Relaxed structures from a DFT study of these cases:
- an O vacancy with 2 N in place of 2 O beside it near the interface of amorphous SiO2 on amorphous InGaZnO4
- an O vacancy near the interface of amorphous SiO2 on amorphous InGaZnO4

They can include metastable forms and reference structures, such as a clean host or a free molecule. Learned potentials proposed many of the starting structures, and made any amorphous part.

A periodic cell (Ga20In20N2O147Si35Zn20, charge +4), relaxed in r2SCAN:
244
Lattice="11 0 0 0 11 0 0 0 26.3236" pbc="T T T"
O 6.801 4.49 0.101
O 7.651 10.006 0.131
Si 9.325 10.032 0.051
O 6.629 1.832 0.254
Zn 8.686 2.008 0.333
O 4.446 10.272 0.324
Ga 6.147 0.079 0.536
Zn 0.511 5.714 0.499
O 9.854 0.495 0.57
O 4.53 3.674 0.601
O 1.595 7.37 0.563
O 1.854 2.401 0.688
O 1.703 10.267 0.688
In 5.392 5.79 1.018
O 9.996 8.919 1.031
O 6.798 7.36 1.061
O 9.623 5.826 1.198
In 0.74 0.885 1.634
Ga 0.846 8.686 1.817
O 9.168 3.055 1.913
Zn 2.912 3.745 1.881
In 8.721 7.49 1.982
O 1.11 4.756 2.187
O 5.982 10.989 2.347
Zn 4.331 9.607 2.397
O 4.313 5.525 2.74
Ga 10.562 3.853 2.763
O 2.47 8.619 2.837
O 3.273 0.142 3.071
Zn 7.848 2.547 3.123
O 10.807 7.555 3.102
O 0.405 10.379 3.114
O 6.05 3.005 3.209
O 0.398 2.214 3.408
In 4.813 1.379 3.58
O 3.326 2.911 3.629
Zn 3.582 7.17 3.613
O 8.144 8.737 3.589
Zn 7.226 10.406 3.689
Ga 5.538 4.644 3.887
O 7.001 5.799 3.895
Zn 0.741 6.014 3.88
O 5.014 8.503 3.958
Ga 2.071 10.14 4.031
O 8.396 0.978 4.169
O 10.195 4.745 4.361
Ga 1.898 2.42 4.615
Zn 6.663 7.621 4.588
In 10.428 0.669 4.738
In 9.884 8.334 4.831
O 2.363 6.332 4.885
O 5.855 0.178 5.079
O 1.644 0.708 5.277
In 8.397 5.237 5.447
O 4.691 4.71 5.53
O 2.62 9.229 5.597
O 7.173 3.578 5.72
Zn 4.802 9.538 5.759
O 10.617 9.932 5.845
O 8.328 7.337 5.891
In 7.331 1.486 6.013
O 1.659 3.688 5.963
O 0.166 7.157 6.122
Ga 2.975 5.006 6.156
O 10.034 2.064 6.321
Ga 1.912 7.683 6.405
Zn 10.789 3.861 6.584
O 5.936 8.081 6.598
Ga 5.654 3.886 6.887
O 5.728 2.079 7.244
In 1.951 10.593 7.165
O 8.622 0.35 7.263
O 9.478 5.111 7.283
O 3.036 6.49 7.34
N 9.079 1.735 7.468
Ga 7.482 8.274 7.584
O 4.247 10.179 7.613
Ga 10.178 6.815 7.672
Zn 4.949 6.853 7.74
Zn 9.98 9.937 7.723
O 6.33 5.38 7.823
O 2.811 1.383 7.859
O 3.701 4.033 7.873
Ga 4.576 0.938 7.979
O 1.682 8.635 8.154
Ga 2.251 2.985 8.439
N 9.182 8.257 8.382
O 0.414 0.028 8.517
O 0.458 3.368 8.56
Zn 10.393 1.637 8.934
O 0.404 6.165 8.922
O 6.798 9.13 9.179
Ga 7.151 4.863 9.358
In 2.297 6.932 9.447
O 4.392 7.463 9.522
Ga 10.714 4.66 9.707
In 4.812 9.484 9.697
O 5.04 0.684 9.784
O 6.111 3.412 9.777
Zn 4.324 4.112 9.794
Zn 1.035 9.528 9.896
O 8.834 4.616 10.178
O 2.81 2.88 10.284
In 8.538 8.907 10.404
Ga 6.257 1.794 10.634
O 6.606 6.144 10.678
O 10.309 10.006 10.703
O 10.342 2.074 10.818
O 3.394 5.5 10.762
O 2.99 10.055 10.765
In 3.257 1.058 11.231
O 1.47 7.955 11.156
O 7.824 1.255 11.251
Ga 4.87 6.615 11.301
O 0.407 4.829 11.382
O 9.231 7.184 11.585
Ga 10.768 0.478 11.661
Zn 2.125 4.077 11.705
Ga 8.157 5.772 11.674
In 8.911 2.929 11.971
O 4.861 8.374 12.028
O 5.096 2.067 12.058
O 1.402 1.107 12.155
O 7.605 9.327 12.307
In 0.315 6.688 12.429
O 7.588 4.372 12.65
In 2.83 8.908 12.723
Zn 8.022 0.201 12.968
O 4.751 5.672 13.096
O 10.05 10.855 13.299
O 3.636 0.629 13.439
O 2.342 6.929 13.432
Zn 8.661 8.061 13.374
Ga 5.927 9.101 13.44
O 6.141 0.006 13.535
Si 5.123 1.279 13.534
O 2.498 4.313 13.616
O 10.023 5.523 13.656
O 10.513 8.207 13.716
O 8.585 1.995 13.835
Si 3.308 5.719 13.905
O 1.403 9.954 14.023
In 6.089 4.214 14.091
In 1.738 1.044 14.214
Si 10.805 9.699 14.201
O 0.135 2.564 14.356
O 7.045 7.861 14.421
O 4.284 9.138 14.535
O 5.442 2.401 14.614
Si 9.633 2.425 15.003
Zn 1.422 3.812 15.194
Si 9.754 5.362 15.223
O 9.148 3.888 15.541
O 3.592 5.758 15.497
O 6.462 5.476 15.558
Si 7.216 6.852 15.742
O 10.192 9.86 15.679
O 8.834 6.552 15.832
O 2.336 2.184 15.861
O 0.255 5.332 16
Si 4.193 9.766 16.054
O 9.731 1.388 16.227
O 2.891 10.739 16.317
O 5.485 10.7 16.298
Si 9.509 10.87 16.748
O 4.643 3.828 16.943
O 7.932 10.643 16.884
Si 3.787 5.186 17.005
O 6.653 7.6 17.049
Si 2.653 1.169 17.109
O 4.211 8.616 17.183
Si 6.528 0.225 17.418
O 6.455 1.851 17.467
O 2.25 4.835 17.495
Si 0.714 5.379 17.602
Si 5.136 2.662 17.95
Si 5.282 7.639 17.921
O 3.919 1.585 18
O 4.529 6.208 17.996
O 1.375 1.113 18.056
O 10.238 10.607 18.15
O 0.64 6.877 18.18
O 10.747 4.374 18.397
O 6.217 10.69 18.915
Si 0.133 0.667 18.975
O 10.171 1.933 19.252
O 5.407 3.309 19.399
O 5.723 8.16 19.39
Si 10.432 3.448 19.706
Si 1.061 7.323 19.689
O 2.558 7.948 19.681
Si 5.702 9.661 20.042
O 0.679 0.003 20.321
O 0.064 8.42 20.334
O 3.171 4.321 20.4
O 9.14 3.985 20.528
O 4.15 9.896 20.454
O 0.753 3.421 20.638
O 1.077 5.984 20.591
Si 4.728 3.999 20.677
O 5.441 5.42 21.021
Si 3.223 8.685 20.975
Si 1.741 4.6 21.087
Si 0.572 9.687 21.237
O 6.521 9.783 21.428
O 4.002 7.575 21.863
O 2.022 9.309 21.854
O 4.855 3.034 21.967
Si 8.76 3.979 22.099
Si 5.019 6.391 22.241
O 7.451 3.094 22.437
O 10.607 10.009 22.464
O 8.51 5.496 22.628
O 1.884 4.679 22.69
O 6.368 7.067 22.808
O 8.819 8.142 22.837
O 5.937 0.918 22.949
O 10.08 3.468 22.894
Si 6.594 10.447 22.916
Si 6.021 2.518 22.955
Si 7.92 6.865 23.196
O 8.176 10.689 23.196
Si 9.346 9.599 23.332
O 4.341 5.459 23.412
Si 2.879 4.951 23.916
O 5.936 9.583 24.121
O 5.7 3.043 24.468
Si 10.456 3.408 24.458
O 0.579 2.267 24.72
O 2.861 3.566 24.79
O 2.333 6.202 24.808
O 7.851 6.802 24.84
O 9.778 9.601 24.895
O 2.8 0.808 25.149
O 2.784 8.969 25.081
O 9 3.113 25.174
O 10.803 4.846 25.173
Si 2.07 2.27 25.378
In 6.335 8.228 25.544
Si 2.772 7.466 25.723
In 8.688 5.147 25.839
Si 2.93 10.366 25.919
Si 5.83 3.207 26.061
O 4.352 7.22 26.173

A periodic cell (Ga20In20N2O147Si35Zn20, charge +6), relaxed in HSE06:
244
Lattice="11 0 0 0 11 0 0 0 26.3236" pbc="T T T"
Si 9.303 9.928 0.029
Zn 8.69 1.855 0.113
O 6.599 1.725 0.19
O 6.786 4.384 0.189
O 7.654 9.904 0.169
O 4.32 10.225 0.298
Ga 6.082 10.932 0.343
Zn 0.508 5.662 0.417
O 9.84 0.394 0.535
O 1.767 2.313 0.599
O 4.525 3.561 0.63
O 1.595 7.302 0.575
O 1.623 10.17 0.659
O 6.793 7.238 0.935
In 5.347 5.726 0.988
O 9.985 8.82 1.006
O 9.617 5.723 1.254
In 0.699 0.811 1.567
O 9.172 3.004 1.697
Zn 2.815 3.633 1.778
Ga 0.811 8.602 1.775
In 8.669 7.423 1.911
O 1.091 4.709 2.128
O 5.895 10.964 2.196
Zn 4.242 9.57 2.33
Ga 10.477 3.883 2.628
O 4.334 5.501 2.746
Zn 7.765 2.512 2.758
O 2.408 8.573 2.84
O 3.149 0.108 3.024
O 10.766 7.54 3.118
O 0.334 10.339 3.111
O 0.322 2.196 3.33
In 4.72 1.321 3.388
O 3.269 2.845 3.545
O 6.108 2.89 3.547
O 8.054 8.67 3.489
Zn 7.174 10.365 3.506
Zn 3.542 7.131 3.617
Zn 0.729 5.981 3.796
Ga 5.507 4.636 3.911
O 6.988 5.743 3.897
O 4.958 8.476 3.938
O 8.329 1.024 3.978
Ga 2.004 10.088 3.999
O 10.174 4.706 4.283
In 10.335 0.642 4.526
Ga 1.83 2.38 4.54
Zn 6.622 7.586 4.562
In 9.778 8.37 4.768
O 5.791 0.142 4.899
O 2.296 6.319 4.914
O 1.45 0.703 5.278
In 8.436 5.258 5.398
In 7.05 1.671 5.565
O 4.7 4.72 5.565
O 2.537 9.267 5.596
Zn 4.825 9.544 5.715
O 9.829 10.132 5.802
O 1.681 3.668 5.897
O 8.303 7.324 5.87
O 7.287 3.667 6.003
Ga 2.983 5.01 6.176
O 0.118 7.428 6.16
O 9.748 2.216 6.386
Ga 1.91 7.7 6.409
Zn 10.949 4.006 6.618
O 5.944 8.111 6.595
O 5.573 2.107 7.014
Ga 5.661 3.952 6.971
O 9.574 5.153 7.204
In 2.062 10.629 7.191
O 3.03 6.531 7.34
O 8.265 1.118 7.408
N 9.295 1.772 7.465
Ga 7.489 8.285 7.576
O 4.262 10.222 7.558
Ga 10.195 6.842 7.672
Zn 10.158 9.747 7.692
Zn 4.939 6.921 7.767
O 3.667 4.084 7.908
O 6.282 5.443 7.924
Ga 4.609 0.971 7.971
O 2.822 1.393 7.968
O 1.673 8.705 8.193
O 0.35 0.092 8.267
N 9.174 8.245 8.407
Ga 2.294 3.007 8.535
O 0.485 3.379 8.586
O 0.464 6.168 8.866
Zn 10.619 1.606 9.108
O 6.838 9.169 9.17
Ga 7.141 4.91 9.432
In 2.328 6.953 9.483
O 4.397 7.525 9.552
O 5.116 0.695 9.737
O 6.14 3.392 9.709
Ga 10.745 4.718 9.732
In 4.861 9.521 9.712
Zn 4.363 4.133 9.837
Zn 1.128 9.513 9.991
O 8.867 4.667 10.168
O 2.849 2.9 10.352
In 8.585 8.936 10.424
Ga 6.302 1.797 10.629
O 10.378 10.12 10.598
O 6.634 6.165 10.749
O 3.451 5.537 10.773
O 3.042 10.088 10.773
O 10.398 2.093 10.913
O 1.526 7.958 11.204
In 3.296 1.069 11.288
O 7.871 1.289 11.257
O 0.487 4.903 11.367
Ga 4.9 6.654 11.36
O 9.281 7.218 11.598
Ga 10.816 0.474 11.749
Ga 8.222 5.798 11.714
Zn 2.184 4.135 11.766
O 5.133 2.024 12.039
In 8.932 2.939 12.023
O 4.89 8.405 12.082
O 1.457 1.067 12.216
O 7.655 9.344 12.303
In 0.367 6.703 12.493
O 7.612 4.381 12.639
In 2.891 8.923 12.816
Zn 8.057 0.213 12.992
O 4.785 5.69 13.12
O 10.077 10.791 13.307
Zn 8.709 8.097 13.403
O 3.689 0.649 13.471
Si 5.179 1.287 13.546
O 2.393 6.951 13.47
Ga 5.97 9.116 13.499
O 6.191 0.015 13.564
O 2.541 4.349 13.666
O 10.036 5.524 13.651
O 8.684 1.982 13.848
O 10.567 8.199 13.76
Si 3.359 5.745 13.954
In 6.143 4.261 14.128
O 1.439 9.961 14.085
In 1.81 1.035 14.289
Si 10.845 9.685 14.26
O 0.214 2.543 14.417
O 7.104 7.901 14.463
O 5.52 2.436 14.577
O 4.346 9.176 14.593
Si 9.705 2.417 15.04
Si 9.799 5.365 15.23
Zn 1.495 3.805 15.268
O 9.208 3.886 15.542
O 3.674 5.795 15.53
O 6.522 5.514 15.574
O 10.177 9.851 15.702
O 8.89 6.561 15.837
Si 7.279 6.881 15.783
O 2.404 2.175 15.914
O 0.301 5.357 15.99
Si 4.268 9.787 16.126
O 9.766 1.373 16.25
O 5.554 10.72 16.388
O 2.966 10.752 16.375
Si 9.546 10.867 16.802
O 4.694 3.848 16.967
Si 3.846 5.211 17.037
O 7.981 10.664 17.013
O 6.721 7.604 17.1
Si 2.726 1.177 17.174
O 4.283 8.62 17.228
Si 6.575 0.252 17.528
O 2.294 4.861 17.476
O 6.504 1.878 17.559
Si 0.756 5.405 17.595
Si 5.185 2.705 18.005
O 4.586 6.221 18.036
Si 5.349 7.647 17.972
O 1.457 1.109 18.121
O 3.98 1.62 18.061
O 0.686 6.888 18.197
O 10.342 10.584 18.157
O 10.789 4.381 18.357
Si 0.188 0.667 18.997
O 6.253 10.721 19.024
O 10.205 1.927 19.197
O 5.424 3.404 19.434
O 5.776 8.178 19.44
Si 10.447 3.443 19.647
Si 1.071 7.324 19.716
O 2.579 7.913 19.751
Si 5.709 9.666 20.111
O 0.082 8.441 20.33
O 0.676 0.034 20.377
O 9.122 3.954 20.427
O 3.171 4.39 20.443
O 4.149 9.889 20.479
O 0.753 3.423 20.599
O 1.037 5.989 20.623
Si 4.726 4.06 20.714
Si 3.22 8.693 21.024
Si 1.712 4.604 21.089
O 5.446 5.469 21.119
Si 0.572 9.695 21.251
O 6.462 9.752 21.546
O 2.014 9.324 21.885
O 4.837 3.056 21.976
Si 8.714 3.999 21.981
O 4.012 7.624 21.957
Si 4.971 6.405 22.338
O 7.436 3.096 22.381
O 8.395 5.535 22.399
O 10.581 9.972 22.468
O 1.82 4.631 22.699
O 10.038 3.565 22.812
O 8.715 8.152 22.817
Si 6.019 2.544 22.938
O 5.929 0.947 22.988
Si 6.588 10.484 22.988
O 6.288 7.049 23.072
Si 7.917 6.818 23.18
O 8.176 10.705 23.232
Si 9.315 9.576 23.318
O 4.258 5.442 23.45
Si 2.817 4.871 23.918
O 5.977 9.716 24.311
Si 10.403 3.396 24.359
O 5.72 3.085 24.456
O 0.51 2.237 24.608
O 2.831 3.466 24.762
O 7.982 6.675 24.817
O 2.258 6.077 24.87
O 9.752 9.51 24.878
O 2.715 8.868 25.046
O 2.669 0.699 25.078
O 8.942 3.066 25.05
O 10.739 4.782 25.167
Si 1.985 2.18 25.285
In 6.336 8.038 25.381
Si 2.74 7.379 25.706
In 8.668 5.023 25.896
Si 2.833 10.275 25.865
Si 5.817 3.131 26.051
O 4.327 7.133 26.118

A periodic cell (Ga20In20N2O147Si35Zn20, charge +5, net moment 1 μB), relaxed in HSE06:
244
Lattice="11 0 0 0 11 0 0 0 26.3236" pbc="T T T"
Si 9.295 9.999 0.033
O 6.784 4.463 0.126
O 7.633 9.981 0.145
O 6.609 1.807 0.239
Zn 8.686 1.967 0.213
O 4.38 10.289 0.311
Ga 6.105 0.041 0.466
O 9.835 0.465 0.527
Zn 0.491 5.712 0.451
O 1.793 2.367 0.643
O 4.522 3.643 0.607
O 1.586 7.36 0.559
O 1.668 10.246 0.683
In 5.355 5.776 0.984
O 6.79 7.313 0.985
O 9.978 8.91 1.029
O 9.602 5.818 1.189
In 0.69 0.861 1.587
O 9.197 3.037 1.806
Zn 2.859 3.684 1.831
Ga 0.829 8.664 1.793
In 8.689 7.482 1.931
O 1.093 4.748 2.15
O 5.936 10.987 2.288
Zn 4.288 9.607 2.385
Ga 10.542 3.862 2.713
O 4.337 5.539 2.737
O 2.435 8.616 2.838
Zn 7.821 2.55 2.93
O 3.243 0.127 3.115
O 10.787 7.569 3.103
O 0.372 10.393 3.115
O 0.375 2.216 3.378
O 6.074 2.969 3.377
In 4.788 1.36 3.523
O 8.088 8.691 3.537
O 3.297 2.874 3.589
Zn 3.554 7.163 3.615
Zn 7.222 10.39 3.586
Zn 0.731 6.016 3.833
Ga 5.517 4.656 3.893
O 6.998 5.766 3.926
O 4.983 8.492 3.964
Ga 2.027 10.125 4.024
O 8.368 1.011 4.055
O 10.186 4.737 4.324
In 10.383 0.698 4.637
Ga 1.878 2.391 4.592
Zn 6.641 7.596 4.583
In 9.822 8.344 4.794
O 2.33 6.326 4.897
O 5.859 0.149 4.998
O 1.529 0.706 5.306
In 8.42 5.242 5.442
O 4.694 4.699 5.544
O 2.547 9.247 5.602
Zn 4.825 9.536 5.739
In 7.227 1.539 5.811
O 10.132 10.06 5.811
O 7.25 3.608 5.898
O 1.674 3.677 5.935
O 8.319 7.326 5.893
O 0.142 7.303 6.132
Ga 2.981 5.005 6.155
O 9.846 2.175 6.311
Ga 1.913 7.682 6.419
Zn 10.864 3.931 6.601
O 5.937 8.086 6.61
Ga 5.657 3.908 6.927
O 5.645 2.075 7.106
In 2.039 10.593 7.2
O 9.539 5.151 7.255
O 3.032 6.488 7.338
O 8.475 0.794 7.368
N 9.393 1.729 7.498
Ga 7.478 8.268 7.591
O 4.255 10.2 7.582
Ga 10.186 6.858 7.666
Zn 10.014 9.905 7.73
Zn 4.94 6.865 7.761
O 2.82 1.389 7.913
O 3.709 4.051 7.9
O 6.309 5.397 7.879
Ga 4.595 0.952 7.982
O 1.714 8.645 8.175
N 9.169 8.277 8.399
Ga 2.299 3.002 8.495
O 0.433 10.995 8.461
O 0.502 3.391 8.583
O 0.429 6.194 8.893
Zn 10.611 1.622 9.073
O 6.808 9.13 9.189
Ga 7.148 4.867 9.395
In 2.315 6.94 9.473
O 4.393 7.485 9.541
O 6.137 3.377 9.741
Ga 10.729 4.714 9.704
In 4.831 9.491 9.703
O 5.082 0.673 9.757
Zn 4.356 4.103 9.829
Zn 1.061 9.513 9.934
O 8.855 4.637 10.169
O 2.836 2.873 10.33
In 8.548 8.911 10.429
Ga 6.284 1.771 10.632
O 6.615 6.127 10.716
O 10.316 10.046 10.67
O 3.429 5.509 10.763
O 3.035 10.059 10.781
O 10.379 2.06 10.905
O 1.494 7.958 11.182
In 3.277 1.048 11.273
O 7.848 1.26 11.266
Ga 4.885 6.624 11.332
O 0.458 4.883 11.355
O 9.245 7.193 11.602
Ga 10.779 0.444 11.738
Zn 2.156 4.113 11.733
Ga 8.191 5.77 11.687
O 5.114 2.021 12.042
In 8.917 2.917 12.001
O 4.874 8.367 12.064
O 1.431 1.024 12.192
O 7.622 9.323 12.318
In 0.34 6.692 12.464
O 7.61 4.365 12.646
In 2.859 8.9 12.762
Zn 8.032 0.195 12.996
O 4.767 5.663 13.11
O 10.059 10.794 13.335
O 2.372 6.926 13.442
Zn 8.684 8.071 13.399
O 3.66 0.65 13.468
Si 5.153 1.276 13.541
Ga 5.946 9.093 13.473
O 2.52 4.322 13.642
O 6.158 10.998 13.551
O 10.046 5.502 13.651
O 8.647 1.974 13.842
O 10.54 8.183 13.754
Si 3.333 5.72 13.931
In 6.122 4.236 14.105
O 1.425 9.934 14.066
In 1.772 1.014 14.259
Si 10.832 9.666 14.255
O 0.184 2.534 14.379
O 7.071 7.864 14.449
O 5.497 2.418 14.581
O 4.311 9.151 14.558
Si 9.683 2.403 15.019
Zn 1.462 3.789 15.231
Si 9.788 5.345 15.221
O 9.195 3.868 15.54
O 3.63 5.767 15.514
O 6.497 5.479 15.568
O 10.204 9.83 15.719
O 8.868 6.536 15.823
Si 7.255 6.848 15.763
O 2.349 2.149 15.9
O 0.285 5.333 15.994
Si 4.233 9.765 16.085
O 9.77 1.361 16.232
O 5.515 10.708 16.329
O 2.927 10.721 16.353
Si 9.529 10.857 16.779
O 7.953 10.658 16.918
O 4.649 3.827 16.959
Si 3.813 5.196 17.024
Si 2.682 1.144 17.15
O 6.708 7.58 17.081
O 4.27 8.603 17.192
Si 6.55 0.237 17.453
O 6.469 1.861 17.501
O 2.269 4.863 17.497
Si 0.732 5.4 17.598
Si 5.332 7.63 17.941
O 3.944 1.584 18.029
Si 5.148 2.669 17.974
O 4.567 6.207 18.011
O 1.416 1.065 18.104
O 0.647 6.893 18.179
O 10.26 10.594 18.175
O 10.762 4.391 18.378
O 6.245 10.697 18.946
Si 0.145 0.662 18.996
O 10.19 1.941 19.208
O 5.403 3.332 19.416
O 5.761 8.164 19.407
Si 10.43 3.454 19.67
Si 1.062 7.335 19.689
O 2.556 7.956 19.684
Si 5.716 9.662 20.057
O 0.072 8.433 20.337
O 0.639 0.029 20.373
O 3.159 4.326 20.423
O 4.162 9.891 20.445
O 9.114 3.963 20.466
O 0.733 3.435 20.622
O 1.075 5.995 20.587
Si 4.715 4.008 20.692
O 5.426 5.426 21.05
Si 3.222 8.695 20.971
Si 1.719 4.606 21.083
Si 0.573 9.69 21.252
O 6.507 9.78 21.459
O 2.031 9.33 21.85
O 3.99 7.587 21.869
O 4.841 3.032 21.972
Si 8.727 3.991 22.029
Si 4.982 6.393 22.259
O 7.436 3.101 22.41
O 8.452 5.52 22.495
O 10.62 9.965 22.498
O 1.839 4.674 22.69
O 10.049 3.52 22.842
O 8.761 8.148 22.804
Si 6.017 2.527 22.946
O 6.314 7.063 22.887
Si 6.602 10.464 22.929
O 5.944 0.929 22.965
Si 7.898 6.849 23.154
O 8.188 10.698 23.189
Si 9.329 9.579 23.319
O 4.288 5.458 23.413
Si 2.836 4.934 23.909
O 5.965 9.632 24.174
Si 10.421 3.43 24.398
O 5.703 3.056 24.461
O 0.53 2.279 24.667
O 2.826 3.545 24.779
O 2.294 6.171 24.824
O 7.882 6.751 24.798
O 9.73 9.538 24.889
O 2.721 0.78 25.112
O 8.963 3.126 25.105
O 10.76 4.846 25.149
O 2.746 8.95 25.069
Si 2.013 2.249 25.33
In 6.343 8.154 25.46
Si 2.75 7.449 25.707
In 8.665 5.121 25.842
Si 2.88 10.351 25.895
Si 5.817 3.19 26.053
O 4.332 7.201 26.14

A periodic cell (Ga20In20N2O147Si35Zn20, charge +4, net moment 2 μB), relaxed in HSE06:
244
Lattice="11 0 0 0 11 0 0 0 26.3236" pbc="T T T"
O 6.853 4.514 0.048
Si 9.257 10.057 0.141
O 7.563 9.93 0.229
O 4.537 10.266 0.329
O 6.669 1.865 0.386
Zn 8.859 2.109 0.45
Zn 0.42 5.728 0.53
O 1.503 7.408 0.531
O 4.614 3.721 0.585
Ga 6.192 0.129 0.667
O 9.69 0.482 0.665
O 2.047 2.479 0.715
O 1.871 10.358 0.819
In 5.351 5.767 0.898
O 9.532 5.965 1.037
O 6.624 7.409 1.11
O 9.957 8.957 1.147
Ga 0.812 8.704 1.814
Zn 2.979 3.825 1.914
In 8.586 7.516 1.865
In 1.725 0.991 2.14
O 9.124 3.229 2.061
O 1.026 4.713 2.24
Zn 4.451 9.445 2.42
O 5.977 10.913 2.48
O 4.279 5.403 2.687
O 2.577 8.422 2.775
Ga 10.664 3.62 2.924
Zn 7.816 2.495 3.128
O 10.876 7.512 3.185
O 0.594 10.204 3.17
O 5.994 2.851 3.309
O 3.343 10.911 3.264
O 0.391 2.011 3.436
O 3.045 2.503 3.399
O 8.12 8.596 3.584
Zn 3.605 7.009 3.663
Zn 7.37 10.333 3.694
Ga 5.547 4.556 3.789
Zn 0.788 5.939 3.801
In 4.845 1.224 3.863
O 7.004 5.67 3.85
O 5.017 8.339 4.109
Ga 2.161 9.752 4.064
O 8.482 0.973 4.223
In 10.522 0.464 4.529
O 10.316 4.54 4.619
Zn 6.719 7.49 4.632
In 9.83 8.165 4.845
O 2.335 6.209 4.964
Ga 2.376 2.136 5.103
O 6.161 10.893 5.215
O 1.482 0.545 5.444
O 4.736 4.62 5.447
In 8.396 5.11 5.361
O 7.285 3.42 5.741
O 2.501 9.024 5.682
O 4.075 1.71 5.787
Zn 4.948 9.386 5.838
O 9.934 9.952 5.842
O 8.36 7.103 5.866
In 7.392 1.345 6.024
O 1.798 3.578 6.189
Ga 3.088 4.946 6.197
O 0.069 7.027 6.285
O 10.074 2.045 6.456
Ga 1.847 7.498 6.485
Zn 10.912 4.011 6.557
Ga 5.664 3.698 6.788
O 6.038 7.988 6.785
In 2.062 10.501 7.227
N 9.272 1.647 7.311
O 3.068 6.391 7.414
O 6.085 1.99 7.516
O 9.236 4.933 7.495
O 4.236 10.198 7.493
Ga 4.506 1.044 7.58
Zn 10.212 9.592 7.727
O 3.913 3.901 7.816
O 6.325 5.191 7.789
Ga 10.095 6.667 7.843
Zn 5.029 6.728 7.887
Ga 7.438 8.343 7.851
O 2.738 1.273 8.142
O 1.543 8.576 8.156
Ga 2.366 3.005 8.423
O 0.368 10.934 8.414
N 9.154 8.159 8.528
O 0.516 3.293 8.604
Ga 7.733 4.56 8.778
O 0.434 6.008 8.967
Zn 10.633 1.517 9.094
O 6.891 9.426 9.262
In 2.314 6.977 9.452
O 4.362 7.681 9.46
O 4.96 0.739 9.594
Zn 4.758 4.178 9.649
In 4.808 9.649 9.626
O 6.582 3.429 9.803
Ga 10.878 4.499 9.913
Zn 1.083 9.639 10.021
O 3.054 3.029 10.2
O 8.985 4.673 10.185
Ga 6.289 1.677 10.39
O 3.674 5.589 10.53
O 6.584 6.377 10.504
In 8.601 9.048 10.556
O 10.352 10.242 10.73
O 10.242 2.256 10.834
O 2.941 10.148 10.75
O 7.814 1.109 11.14
In 3.267 1.16 11.114
O 1.492 7.998 11.113
Ga 4.96 6.792 11.265
Ga 8.042 5.877 11.416
Zn 2.608 4.324 11.548
O 0.697 4.883 11.494
O 9.232 7.21 11.657
Ga 10.768 0.699 11.798
In 8.541 2.934 11.82
O 5.208 2.046 11.883
O 4.851 8.52 12.009
O 1.431 1.346 12.102
In 0.317 6.886 12.408
O 7.641 9.353 12.396
O 7.618 4.579 12.614
In 2.869 9.021 12.777
Zn 7.998 0.239 13.015
O 4.731 5.799 13.066
O 3.649 0.719 13.295
O 10.005 10.966 13.328
Si 5.141 1.353 13.399
O 2.345 7.014 13.418
O 6.122 0.064 13.528
Zn 0.664 4.114 13.455
O 2.581 4.379 13.472
Zn 8.628 8.041 13.5
Ga 5.893 9.175 13.47
O 10.371 5.529 13.726
O 10.503 8.346 13.697
O 8.446 2.107 13.765
Si 3.3 5.797 13.924
O 1.392 10.125 13.907
In 6.075 4.339 14.017
O 0.002 2.501 14.112
In 1.833 1.229 14.211
Si 10.822 9.829 14.201
O 5.397 2.525 14.43
O 6.91 7.892 14.419
O 4.234 9.192 14.521
Si 9.564 2.488 14.902
Si 9.846 5.451 15.27
O 9.194 3.979 15.437
O 3.59 5.772 15.495
O 8.795 6.656 15.529
O 6.463 5.466 15.568
Si 7.169 6.866 15.7
O 10.275 9.971 15.697
O 2.16 2.02 15.989
O 9.695 1.476 16.13
O 0.171 5.595 16.148
Si 4.169 9.724 16.089
O 5.448 10.679 16.272
O 2.842 10.581 16.435
O 7.909 10.719 16.7
Si 9.487 10.975 16.707
O 4.52 3.78 16.946
Si 3.732 5.18 17.015
O 6.75 7.558 17.076
O 4.297 8.514 17.129
Si 2.566 1.031 17.188
Si 6.518 0.234 17.345
O 6.381 1.849 17.409
O 2.24 5.004 17.619
Si 0.7 5.492 17.669
Si 5.043 2.614 17.934
Si 5.352 7.572 17.917
O 3.877 1.496 18.007
O 4.616 6.144 17.965
O 10.083 10.727 18.163
O 1.392 0.912 18.267
O 0.594 6.975 18.301
O 10.723 4.489 18.47
O 6.328 10.644 18.835
Si 0.021 0.692 19.062
O 10.148 2.037 19.23
O 5.368 3.237 19.386
O 5.774 8.134 19.372
Si 10.408 3.534 19.735
O 2.568 8.053 19.688
Si 1.1 7.373 19.774
Si 5.799 9.649 19.984
O 3.142 4.161 20.43
O 4.263 9.937 20.403
O 0.344 0.045 20.486
O 0.114 8.419 20.509
O 9.138 4.068 20.609
O 1.213 6.018 20.639
O 0.702 3.465 20.69
Si 4.713 3.936 20.668
O 5.335 5.409 20.944
Si 3.278 8.789 20.948
Si 1.756 4.584 21.112
Si 0.581 9.725 21.362
O 6.638 9.783 21.351
O 4.015 7.642 21.836
O 2.124 9.517 21.806
O 4.929 3.033 21.99
Si 8.803 3.968 22.182
Si 5.002 6.415 22.156
O 7.51 3.061 22.482
O 6.418 7.031 22.602
O 1.906 4.67 22.713
O 10.76 9.882 22.724
O 6.014 0.878 22.9
O 10.128 3.425 22.939
O 8.538 5.431 22.878
O 8.866 8.085 22.879
Si 6.675 10.411 22.852
Si 6.08 2.473 22.96
Si 7.882 6.869 23.206
O 8.253 10.636 23.169
O 4.355 5.528 23.387
Si 9.384 9.529 23.423
Si 2.908 4.992 23.909
O 5.983 9.511 24.001
O 5.764 2.94 24.496
Si 10.521 3.413 24.497
O 0.662 2.309 24.797
O 2.933 3.617 24.799
O 2.336 6.244 24.788
O 7.67 6.86 24.84
O 9.663 9.506 25.015
O 2.759 9.023 25.124
O 2.889 0.846 25.189
O 9.07 3.136 25.229
O 10.835 4.878 25.162
Si 2.164 2.315 25.41
In 6.247 8.326 25.576
In 8.686 5.204 25.668
Si 2.712 7.503 25.723
Si 3 10.405 25.952
Si 5.913 3.199 26.068
O 4.274 7.257 26.212
